CsNaMgCdSb2 [Cm] / GGA-PBEsol / mixing energy relative to CsNaCd2Sb2 and CsNaMg2Sb2 in the P-3m1 structure 1.688 meV/atom